DFT results

* lanthanum nickel germanide LaNiGe3 (No. 65): r2SCAN shear modulus μ 66 GPa, Young's modulus 162 GPa
* CaCu5-type lanthanum pentanickel (No. 191), (21-30) face: r2SCAN E_surf 1.91 J m-2
* Os-Ga compound OsGa2 (No. 70), (101) face: r2SCAN E_surf 1.84 J m-2
* 1T-platinum disulphide: r2SCAN+rVV10 theoretical density 7.68 g/cc, energy above the convex hull of competing phases -98 meV/atom, cohesion energy 4.54 eV/atom; vs observed: density = 7.66 g/cm³ (298 K), cohesive energy = 4.25 eV per atom (heats of formation)
* barium manganese ruthenium oxide BaMn2Ru4O11 (No. 15): r2SCAN largest local moment 3.52 Bohr magnetons, μ_0M 0.11 T, E(lowest non-FM order) − E(FM) -108 meV per magnetic atom
* lanthanum copper oxide LaCu2O4 (No. 15): r2SCAN+U formation energy from the elements -1.87 eV/atom
* Sn4Te3Se (No. 13): r2SCAN+rVV10 shear modulus μ 28 GPa, Young's modulus 69 GPa
* Al2PO7H3 (No. 12): HSE06 theoretical minimum direct band gap 7.40 eV
* Ta-Fe compound Ta4Fe3 (No. 191): r2SCAN theoretical bandgap energy 0.00 eV
* Pd-Al compound PdAl2 (No. 225), (110) face: r2SCAN vacuum work function 4.56 eV
* lithium vanadium fluoride LiVF3 (No. 161): r2SCAN+U shear modulus μ 32 GPa, Young's modulus 84 GPa
* barium neptunium molybdenum oxide Ba2NpMoO6 (No. 87): r2SCAN+U theoretical density 7.67 g/cc, energy above the convex hull of competing phases -4 meV/atom
* perovskite bismuth indate (No. 33): derived from r2SCAN and from the RPA on formation and cohesion (on r2SCAN's orbitals) RPA–DFT formation energy discrepancy 0.021 eV/atom
* Tl2S3 (dithallium trisulfide) (No. 9): r2SCAN+rVV10 bulk modulus B 26 GPa
* magnesium titanium nitride MgTiN2 (No. 166): r2SCAN volume 9.8 Å³/atom
* Sc4Zr3O12 (scandium zirconate) (No. 2): diffusion Monte Carlo on cohesion (with LDA's fixed nodes) DMC atomization energy per atom 7.36 eV/atom